DFT results

* InMe3 adsorbed on bare α-MoO3(010), coverage 0.77 per nm², intact: r2SCAN+rVV10 (remark: the gap nearly closes, so it's sensitive to the cell and method; at best metastable, as a reacted form is lower in r2SCAN+rVV10) minimum In-O distance between adsorbate In and surface O 2.38 angstrom, largest change in indium-carbon bond length on adsorption 0.030 angstrom
* bare Mo(110) slab, reaction Ru(EtCp)2 → C14H17Ru* + H* (by C-H scission; Ru(EtCp)2 = bis(ethylcyclopentadienyl)ruthenium) at a full inhibitor layer of bis(dimethylamino)dimethylsilane (bound by SiMe2(NMe2)2 → SiC6H17N2* + ½ H2; 2.0 per nm²), less one molecule per cell,, supercell area 1.54 nm², p_gas = 10 Pa: transition-state theory on rev-vdW-DF2//r2SCAN+rVV10 (remark: not checked against measurements; an unconfirmed saddle; the inhibitors move aside, over an unknown barrier; with estimated vibrations) log10 of the reverse rate constant in s⁻¹ at 250 °C 11.8, log10 of the reaction probability per surface collision at 250 °C 0.0
* beta-Si3N4, Re_Si center, energetically preferred configuration in each charge state: HSE06 (remark: the supercell may bias an open shell's anisotropy; not checked against measurements) change in defect formation energy at -1.5% volumetric strain under hydrostatic deformation, charge state 0 185 meV, change in defect formation energy at +1.5% volumetric strain under hydrostatic deformation, charge state 0 -184 meV, change in defect formation energy at -2% biaxial strain in the (001) plane for charge state 0 227 meV, change in defect formation energy at +2% biaxial strain in the (001) plane for charge state 0 -265 meV, ΔE_form (-1% strain, uniaxial stress ∥ [100], q = 0, most stable orientation) -29 meV, ΔE_form (+1% strain, uniaxial stress ∥ [100], q = 0, most stable orientation) -101 meV
* cubic diamond (C), H_i–V_C center, charge -2, spin 1/2, about Cs symmetry, nucleus: C with 4 C at 1.54 to 1.56 Å, 2.45 Å from the atom with the most spin, mean of 2 alike: HSE06 A(¹³C) principal value (smallest in magnitude) 22.2 MHz, ¹³C hyperfine principal value A2 (intermediate in magnitude) 22.3 MHz, largest-magnitude principal value of the ¹³C hyperfine tensor 31.7 MHz, core-polarization correction to the ¹³C Fermi-contact hyperfine coupling -2.79 MHz
* amorphous In-Zn oxide (In:Zn = 1:3), Zn atom (bonded to 4 O; 3.18 Å from the defect) at interstitial H (charge -1; as H on metal; nearest metals Zn at 1.7 Å, Zn at 1.7 Å, Zn at 2.9 Å, In at 2.9 Å and Zn at 3.1 Å): r2SCAN (remark: not checked against measurements; a learned potential made the glass; usually not the lowest form at this charge; without the cell's charged background, about 0.2 eV higher per unit of positive charge; with the core hole its sign may differ) initial-state Zn 1s core-level shift (CLS) from the mean Zn binding energy in the defect-free film -0.11 eV, Zn 1s BE shift (initial state only, same atom, defective minus pristine) -0.20 eV
* InGaZnO4 quenched into the amorphous state at 270 K ps⁻¹, Zn atom (bonded to 4 O; 3.11 Å from the defect) at interstitial H (charge -1; as H on metal; nearest metals Ga at 1.6 Å, Zn at 3.0 Å, In at 3.0 Å, Zn at 3.1 Å and Ga at 3.2 Å): r2SCAN (remark: not checked against measurements; a learned potential made the glass; usually not the lowest form at this charge; includes a lasting rearrangement of the glass; without the cell's charged background, about 0.2 eV higher per unit of positive charge; with the core hole its sign may differ) initial-state Zn 1s core-level shift (CLS) from the mean Zn binding energy in the defect-free film 0.06 eV, Zn 1s BE shift (initial state only, same atom, defective minus pristine) -0.08 eV
* a free-standing (111) film of 5 cation layers cut from non-polar orthorhombic (Pbcn) HfO2, indexed on a 4.9 × 5.7 × 5.2 Å cell, with 2 H2O taken up on each face per 48 Å² cell: LDA on r2SCAN+rVV10 geometries (remark: not checked against measurements) total energy referenced to the bulk monoclinic (P21/c) crystal and isolated H2O molecules at T = 0 K 208.5 meV per cation, parent bulk phase energy with the monoclinic (P21/c) bulk set to zero 184.9 meV per cation
* aqueous oxidation of the Si-Si bond of SiH(OH)-Si on an edge of a ten-atom cage cut from silicon and capped with H, as on a (100) face (a cluster model of silicon) by peracetic acid, multistep oxidation in 1 M etchant with 3 extra explicit solvent waters: LC-ωPBE-D3(BJ)/SMD//B3LYP-D4 (remark: this method missed its lab check) Gibbs energy change ΔG for forming the prereaction complex from the separated reactants at 25 °C 12.7 kJ/mol, first transition-state Gibbs energy referenced to infinitely separated reactants (silicon–oxygen bond formation and 3 hydrogen transfers, 25 °C) 77.9 kJ/mol, G(adduct intermediate) − G(separated reactants) at 25 °C 39.3 kJ/mol, Gibbs energy of the second transition state relative to the separated reactants (2 Si-O bonds form, Si-Si breaks and O-O breaks, 25 °C) 99.5 kJ/mol, Gibbs free energy of the product complex relative to the separated reactants at 25 °C -482.3 kJ/mol
* bare Al(111), surface Al atom (bonded to 6 Al, and to C of the adsorbate; 0.3 Å above the adsorbate-free surface's top heavy atom) beside intact adsorbed acetylacetone (enol), coverage 0.91 per nm²: r2SCAN on r2SCAN+rVV10 geometries ground-state q_Bader(Al) 0.71 e, final-state Bader charge of Al, including the core-hole charge -0.62 e
* a-SiO2 with a surface OH coverage of 4.1 per nm², reaction O-H* + Hf(MeCp)2Me(OMe) → O-Hf(MeCp)2(OMe)* + CH4 (Hf(MeCp)2Me(OMe) = methoxo(methyl)bis(methylcyclopentadienyl)hafnium) at a full inhibitor layer of acetic acid (bound by AcOH + OH* → C2H3O2* + H2O; 3.4 per nm²), supercell area 1.45 nm², p_gas = 10 Pa: transition-state theory on optB88-vdW//r2SCAN+rVV10 (remark: not checked against measurements; one patch of a glass that a learned potential made; the slab has a lower form; with estimated vibrations) Arrhenius activation energy of the surface reaction starting from the adsorbed state at 250 °C 1.64 eV, log10(k/s⁻¹) from the adsorbed state at 250 °C -4.4, log10 of the reaction probability per surface collision at 250 °C -13.3
* bare Cu(111) slab, RuO4 adsorbed on a full inhibitor layer of methanesulfonic acid (bound by MeSO3H → CH3SO3* + ½ H2; 5.4 per nm²), less one molecule per cell,, 1.48 nm² periodic slab model: r2SCAN+rVV10 (remark: the inhibitors move aside, over an unknown barrier; the reference layer relaxed to a lower form) closest O···Cu contact, O of the molecule to Cu of the surface 2.00 angstrom, Ru height of the precursor above the pristine layer's top heavy atom -1.0 angstrom, total Bader charge of the adsorbed molecule -1.01 e
* PdBe12 (space group I4/mmm, #139), r²SCAN geometry: r2SCAN with spin–orbit coupling ρ₀λ product along a (constant mean free path approximation) 24.9 ×10⁻¹⁶ Ω m², ρ₀λ product along c (constant mean free path approximation) 15.8 ×10⁻¹⁶ Ω m², ρλ product (constant mean free path, from the direction-averaged conductivity) 20.9 ×10⁻¹⁶ Ω m²